Simulation summary

We ran rev-vdW-DF2 on the reaction Mo(CH2CHCH2)Cp(CO)2* → Mo(CH2CHCH2)Cp(CO)* + CO* on Mo(110) precovered with 1.7 (Cp) per nm² (in-plane cell area 1.75 nm²) (remark: this method missed its lab check on clean surfaces' barriers) and found that its ETS relative to the gas-phase reactant is -4.63 eV and its difference in gas-referenced transition-state energy between the covered and clean surfaces (covered − clean) is 0.16 eV. We ran rev-vdW-DF2 on the surface reaction HCOOH_ads → COOH_ads + H_ads on Ru(0001) with 9.8 × 10¹⁴ cm⁻² of preadsorbed CO (in-plane cell area 1.02 nm²) (remark: this method missed its lab check on clean surfaces' barriers; any barrier to entering the layer is left out) and found that its ETS relative to the gas-phase reactant is -0.16 eV. When the elementary step Si₂Cl₆* → SiCl₂SiCl₃* + Cl* on the Si termination of tetragonal MoSi₂(112) at 9.7 nm⁻² O precoverage (1.24 nm² cell) is calculated with optB88-vdW//rev-vdW-DF2 (remark: the same calculation in rev-vdW-DF2 missed its lab check on clean surfaces' barriers; the layer has a lower arrangement that the search missed; the surface itself rearranges; counts from the reactant's rearranged layer; the search may have missed a lower arrangement of the layer; may include a further rebuilding of the surface; the barrier may be too low, as DFT didn't follow the whole path), the ETS relative to the gas-phase reactant is 0.11 eV. We ran optB88-vdW//rev-vdW-DF2 on the reaction SiI3OC(CH3)(CHC(CH3)(O))* → acac* + SiI3* on Ru/Si-terminated CsCl-type RuSi(110) (acac: acetylacetonate) (remark: the same calculation in rev-vdW-DF2 missed its lab check; it probably has a faster way to split; only an estimate, as no saddle converged) and found that its ETS relative to the gas-phase reactant is -1.06 eV. We ran RPBE//rev-vdW-DF2 on the reaction Rh(acac)(cod)* → Rh(cyclo[CH2CH2CHCHCH2CHCHCH])(acac)* + H* on Rh(111) precovered with 0.6 acac per nm² (1.57 nm² cell, acac: acetylacetonate, cod: 1,5-cyclooctadiene) and found that its ETS relative to the gas-phase reactant is 1.63 eV and its difference in gas-referenced transition-state energy between the covered and clean surfaces (covered − clean) is 0.07 eV. When chlorine abstraction by the Si-terminated NiSi2(111) surface (SiCl3N(C(CH3)(NCH(CH3)2))(CH(CH3)2)* → SiCl2N(C(CH3)(NCH(CH3)2))(CH(CH3)2)* + Cl*) is calculated with r2SCAN+rVV10//rev-vdW-DF2 (remark: the same calculation in rev-vdW-DF2 missed its lab check; the saddle is mainly another motion than the bond's breaking), the ETS relative to the gas-phase reactant is 0.32 eV. When the reaction Ir(MeCp)(cod)* → Ir(cyclo[CCH2CH2CHCHCH2CH2CH])(MeCp)* + H* on Ir(111) precovered with 1.2 (MeCp) per nm² (1.61 nm² cell, cod: 1,5-cyclooctadiene) is calculated with optB88-vdW//rev-vdW-DF2 (remark: the same calculation in rev-vdW-DF2 missed its lab check on clean surfaces' barriers; the barrier may be too high, as the path starts above the reactants' lowest state; any barrier to entering the layer is left out), the ETS relative to the gas-phase reactant is -0.33 eV. We ran optB88-vdW//rev-vdW-DF2 on the reaction Al(hfac)I2* → Al(hfac)I* + I* on Al-terminated θ-CuAl2(001) (hfac: hexafluoroacetylacetonate) (remark: the same calculation in rev-vdW-DF2 missed its lab check; an earlier saddle may be higher; the top lies below the separated reactants or products) and found that its ETS relative to the gas-phase reactant is -3.27 eV. We ran rev-vdW-DF2 on cleavage of hydrogen from surface-bound SiHI3, with SiI3 and H both staying adsorbed, on NbSi2(10-12) terminated by silicon (remark: this method missed its lab check; the path may rise further; only an estimate, as no saddle converged) and found that its ETS relative to the gas-phase reactant is -1.35 eV. When SiI3N(C(CH3)(NCH3))(CH3)* → Me-amd* + SiI3* on the Ni/Si-terminated NiSi(111) surface (Me-amd: N,N'-dimethylacetamidinate) is calculated with RPBE//rev-vdW-DF2 (remark: a lower path, on which other bonds change too, may exist; only an estimate, as no saddle converged), the ETS relative to the gas-phase reactant is 1.75 eV. We ran rev-vdW-DF2 on SiH4* → SiH3* + H* on Si-terminated C54-TiSi2(111) with 7.3 Cl/nm² preadsorbed (in-plane cell area 1.36 nm²) (remark: this method missed its lab check on clean surfaces' barriers; the layer has a lower arrangement that the search missed; the surface itself rearranges; counts from the reactant's rearranged layer; the top may be too high, as its layer is in a higher form than the reactant's; may include a further rebuilding of the surface; any barrier to entering the layer is left out) and found that its ETS relative to the gas-phase reactant is 0.29 eV. We ran optB88-vdW//rev-vdW-DF2 on the loss of one I atom from adsorbed SiH2I2 to the Cu(111) surface, leaving SiH2I* and I* (remark: the same calculation in rev-vdW-DF2 missed its lab check; it probably has a faster way to split) and found that its ETS relative to the gas-phase reactant is -2.04 eV. When the dissociation of adsorbed AlI3 into adsorbed AlI2 and I on the Al/Co-terminated CoAl(110) surface is calculated with rev-vdW-DF2 (remark: this method missed its lab check; it probably has a faster way to split), the ETS relative to the gas-phase reactant is -3.43 eV.